RPBE on r2SCAN geometries predicts that an Y-on-Hf substitution (Y_{Hf}) in cubic C1 Hf1 [No. 225] (remark: not checked against measurements) has a solution energy of Y relative to bulk Y and bulk Hf of 2.02 eV.